Calculated properties

| Formula | Symmetry | Case | Theory | Remark | CBM effective mass [m_0] | measured |
|---|---|---|---|---|---|---|
| GaSe | C2/m | sheet, 3 layers | r2SCAN | - | 0.36 | - |
| gamma-InSe | - | - | PBE+D3(BJ) | - | 0.06 | electron mass = 0.141 m_e (γ, in the basal plane, cyclotron resonance) |
| Ge₂Hf₃O₁₆Si₂Sn | P1 | - | PBEsol | - | 1.23 | - |
| indium aluminum nitride (InAl₂N₃) | Cm | - | PBE | - | 0.21 | - |
| alpha-GeS | - | isolated sheet, 2 layers | rev-vdW-DF2 | - | 1.28 | - |
| S₂Se₄Sn₃ | R3 | - | LDA | - | 0.27 | - |
| AlLaO₆ScY | I4̄ | - | PBEsol | - | 0.80 | - |
| cadmium tin sulfide (CdSnS₃) | R3̄ | - | PBE | - | 0.07 | - |
| Mo4S6TeSe | - | sheet | WC | - | 0.49 | - |
| Pb6Te2SSe3 | Cm | - | r2SCAN | doubtful | 0.21 | - |
| AlInO₈Sc₂Zn₂ | Cm | - | PBEsol | - | 0.28 | - |
| GeO₇SiY₂ | Cm | - | LDA | - | 0.47 | - |
| Bi₅Pb₃SbTe₁₂ | - | isolated sheet | PBEsol | - | 0.09 | - |
| strontium aluminum niobium oxide (Sr₂AlNbO₆) | P4/mmm | - | PBEsol | doubtful | 0.40 | - |
| Ge₂Li₄SSe₅ | P1 | - | PBEsol | - | 0.36 | - |
| In5P2As3 | Imm2 | - | LAK | - | 0.07 | - |